Crystal	Symmetry	Method	Result	observed
Ta2N	P-31m	PBEsol	single-crystal elastic constant C33 500.2 GPa; single-crystal elastic constant C44 175.0 GPa; Poisson's ratio (Hill) 0.280; longitudinal wave speed c_L in a polycrystal 5.686 km s⁻¹; aggregate shear-wave velocity V_S 3.144 km s⁻¹; elastic Debye temperature θ_D 442.5 K	Ta2N (phase not stated): Debye temperature 231 K
Ti3CN2	P-3m1, no. 164	PBE	single-crystal elastic constant C33 503.6 GPa; single-crystal elastic constant C44 198.3 GPa	-
Pb2SnS2Se	P3m1	PBE	single-crystal elastic constant C33 54.07 GPa; single-crystal elastic constant C44 23.93 GPa; Poisson's ratio (Hill) 0.276; longitudinal wave speed c_L in a polycrystal 3.208 km s⁻¹; aggregate shear-wave velocity V_S 1.786 km s⁻¹; elastic Debye temperature θ_D 196.5 K	-
scandium indium aluminum nitride ScIn2Al3N6	P3m1, no. 156	PBE	single-crystal elastic constant C33 261.4 GPa; single-crystal elastic constant C44 52.90 GPa; highest zone-center phonon frequency of the computed cell 775.9 cm⁻¹; formation energy referenced to the P3m1 phases of InAlN2 and ScAlN2 2.802 meV/atom	-
WMoN2	P3m1	PBEsol	single-crystal elastic constant C33 677.0 GPa; single-crystal elastic constant C44 50.42 GPa	-
LaSi2NbO8	I-4m2, no. 119	PBEsol	single-crystal elastic constant C33 434.1 GPa; single-crystal elastic constant C44 53.17 GPa; Poisson's ratio (Hill) 0.337; longitudinal wave speed c_L in a polycrystal 7.470 km s⁻¹; aggregate shear-wave velocity V_S 3.700 km s⁻¹; elastic Debye temperature θ_D 543.0 K	-
MoPI	P6_3mc, no. 186	LDA	single-crystal elastic constant C33 143.3 GPa; single-crystal elastic constant C44 38.11 GPa	-
ordered W0.25Mo0.75N	P-6m2, no. 187	PBEsol	single-crystal elastic constant C33 812.7 GPa; single-crystal elastic constant C44 246.5 GPa; Poisson's ratio (Hill) 0.244; longitudinal wave speed c_L in a polycrystal 8.004 km s⁻¹; aggregate shear-wave velocity V_S 4.655 km s⁻¹; elastic Debye temperature θ_D 717.2 K	-